First-principles data

When Ca7La2Y2O9 [I4/mmm, No. 139] is calculated with r2SCAN, the magnetic moment is 0.07 Bohr magnetons per atom.
We ran r²SCAN+U+rVV10 on Bi2CuCoO6 [Cm, No. 8] and found that its magnetic moment is 0.20 Bohr magnetons per atom.
We ran HSE06 on V2SiO4 [Fd-3m, No. 227] and found that its magnetic moment is 0.00 Bohr magnetons per atom.
When InMoO3 [Cm, No. 8] is calculated with r2SCAN, the magnetic moment is 0.00 Bohr magnetons per atom.
We ran r2SCAN on MgBeAlNbN4 [Pc] and found that its magnetic moment is 0.00 Bohr magnetons per atom.
When Ta3O [R-3c, No. 167] is calculated with r2SCAN, the magnetic moment is 0.00 Bohr magnetons per atom.
When HfNbSi2 [Pmn21] is calculated with r2SCAN, the magnetic moment is 0.00 Bohr magnetons per atom.
When Ca2Cu5Co4AuGe4O24 [Fddd, No. 70] is calculated with r2SCAN, the magnetic moment is 0.05 Bohr magnetons per atom.
We ran r²SCAN+rVV10 on PtAlNbO6 [Pbcn, No. 60] and found that its magnetic moment is 0.00 Bohr magnetons per atom.
We ran r2SCAN on BaMn3FeF11 [R3, No. 146] (remark: the magnetic order is undecided) and found that its magnetic moment is 0.62 Bohr magnetons per atom.
We ran r2SCAN on Ti4GeSi7 [P-1] and found that its magnetic moment is 0.00 Bohr magnetons per atom.
We ran r²SCAN+rVV10 on ZrVSbO7 [Cmce, No. 64] and found that its magnetic moment is 0.00 Bohr magnetons per atom.